First-principles data

Task: estimate the r2SCAN meta-GGA result for a neutral gallium-on-arsenic antisite (GaAs) in AsGa$_4$P$_2$Sb (#82) (pure-element reservoirs, 40-atom supercell).
Answer: energy of formation 2.19 eV

Task: estimate the MACE-MPA-0+D3(BJ) (machine-learned potential) result for a neutral nitrogen interstitial (N$_\text{i}$) in wurtzite aluminum nitride (in-plane strain: -0.5% biaxial, plane: (0001), cell size: 36 atoms, μ_N at the N-rich limit).
Answer: energy of formation 3.92 eV